freestanding (001)-oriented ZrO2 thin film 4 cation layers thick, cut from the ferroelectric orthorhombic Pca2_1 phase, polar axis c, with 2 × (O replaced by 2 F) on each face per 27 Å² cell, faces named by its polarization as cut
functional: LDA on r²SCAN+rVV10 geometries
remark: not checked against measurements; the film left that phase as it relaxed, and what it became depends on the search
area-normalized excess energy ΔE/2A (average of both faces, relative to the crystal and free HF and H2O at 0 K): -1.541 J/m2
formation energy relative to bulk monoclinic P21/c and gas-phase HF and H2O at 0 K: -601.9 meV per cation
vacuum level step across the film (positive-polarization side minus negative-polarization side): 0.00 eV